Computed values

| Crystal | Symmetry | Case | Method | m_Zr, lowest-energy state [μ_B] | ΔV_rel (ground state) [Å3] | d_min(Zr-C) in the lowest-energy configuration [Å] | d_min(Zr-Al) in the lowest-energy configuration [Å] |
|---|---|---|---|---|---|---|---|
| Ta2AlC | P63/mmc | Zr migration by the vacancy mechanism, starting from Zr on Al's site and a vacancy of Al, whose lowest pair has Zr moved to Ta's site | DFT-r2SCAN | 0 | 7.3 | 2.26 | 2.82 |